Computed values

formula & system & functional & remark & result \\
\hline
fluorinated wurtzite ZnO(10-10), with 11.9 F per nm² & ligand transfer F* + GaCl3 → Cl* + GaFCl2, which hands Cl to a top Zn atom (originally bonded to 4 F and 1 O), 1.34 nm² cell & ωB97M-V//r²SCAN+rVV10 & not checked against measurements; a surface atom is also pulled from its site; the surface is metastable, as it has a lower form & reaction energy from the separated reactants to the adsorbed products, before desorption -1.38 eV \\
amorphous SiO2 with 4.1 OH per nm² & reaction [C4H10O3P]* + Mo(CO)6 → [C4H10O3P]Mo(CO)5* + CO at a full inhibitor layer of butylphosphonic acid (bound by BuPO3H2 + OH* → PC4H10O3* + H2O; 3.4 per nm²), 1.45 nm² cell & HSE06-D3(BJ)//r²SCAN+rVV10 & not checked against measurements; one patch of a glass that a learned potential made; the slab has a lower form & energy change of reaction from isolated reactants to adsorbed products 0.50 eV \\
the reaction Mo(CH2CHCH2)4* → Mo(CH2CHCH2)3* + CH2CHCH2* on Mo(110) & - & RPBE//rev-vdW-DF2 & this method puts whole depositions too far uphill & reaction energy with each species adsorbed separately -3.48 eV \\
bare Pt(111) & reaction Ru(tmm)(CO)3 → Ru(tmm)(CO)2* + CO* (Ru(tmm)(CO)3 = tricarbonyl(trimethylenemethane)ruthenium) at a full inhibitor layer of (dimethylamino)trimethylsilane (bound by SiMe3(NMe2) → SiC5H14N* + ½ H2; 1.8 per nm²), 1.67 nm² cell & rev-vdW-DF2//r²SCAN+rVV10 & not checked against measurements; the inhibitors move aside, over an unknown barrier & energy change of reaction from isolated reactants to adsorbed products -1.50 eV \\
amorphous Si$_{40}$O$_{70}$ cell representing SiOₓ at x = 1.75 & reaction Si-O + HF → Si-F + H-O of one molecule with one Si-O bond, for cleavage of one representative 1.63 Å bond between the attacked Si, bound to 3 O and 1 Si, and the leaving O, bridging 2 Si at 147° & r²SCAN on r²SCAN+rVV10 geometries & the same calculation in r2SCAN+rVV10 missed its lab check on reaction energies; the glass is a bond-switching model; the attacked bond doesn't fully break & ΔE$_{rxn}$ (vs. free molecule + empty glass, negative = favourable) 0.71 eV \\
scission of surface-bound C$_{2}$H$_{5}$ into surface-bound CH$_{3}$ and CH$_{2}$ on the Al termination of θ-CuAl$_{2}$(001) & - & rev-vdW-DF2 & not checked against measurements & reaction energy with each species adsorbed separately -0.41 eV \\
the reaction Ir(PF3)2* → Ir(PF3)* + PF3* on Ir(111) & - & r²SCAN+rVV10//rev-vdW-DF2 & this method puts whole depositions too far uphill & reaction energy with each species adsorbed separately -0.03 eV \\
formation of cyclo[C(CH$_{2}$CH$_{3}$)CH$_{2}$CH$_{2}$CH$_{2}$CH$_{2}$]* and H* from cyclo[CH(CH$_{2}$CH$_{3}$)CH$_{2}$CH$_{2}$CH$_{2}$CH$_{2}$]* on the Ru(10$\bar{1}$5) facet & - & optB88-vdW//rev-vdW-DF2 & not checked against measurements & reaction energy with each species adsorbed separately -0.28 eV \\
the reaction RhCl(CO)2* + AlH2* → Rh(CO)2* + AlH2Cl* on Rh(111) & - & optB88-vdW//rev-vdW-DF2 & this method puts whole depositions too far uphill; a bond is so stretched that an adsorbate may be little more than its pieces & reaction energy with each species adsorbed separately -0.78 eV \\
chlorine-passivated Si$_{0.5}$Ge$_{0.5}$(100)-(2×1) surface with a single Cl on every dimer atom & reaction Cl* + Si2H6 → H* + SiH2(SiH3)Cl, 1.22 nm² surface unit cell & HSE06-D3(BJ)//r²SCAN+rVV10 & not checked against measurements; one random arrangement of the alloy & energy change of reaction from isolated reactants to adsorbed products -0.27 eV; overall energy change of reaction from isolated reactants to isolated products 0.03 eV; product desorption energy 0.30 eV \\
AlH(CH$_{3}$)$_{2}$I(ads) → AlH(CH$_{3}$)I(ads) + CH$_{3}$(ads) on mixed-terminated (Al/Sc) Al$_{3}$Sc(111) & - & RPBE//rev-vdW-DF2 & this method puts whole depositions too far uphill & reaction energy with each species adsorbed separately 0.03 eV \\
*SiClOCH(CH$_{3}$)$_{2}$ → *CH$_{3}$CH(CH$_{3}$)O + *SiCl on the Si-terminated (111) facet of C54-TiSi$_{2}$ & - & RPBE//rev-vdW-DF2 & not checked against measurements & reaction energy with each species adsorbed separately 0.51 eV \\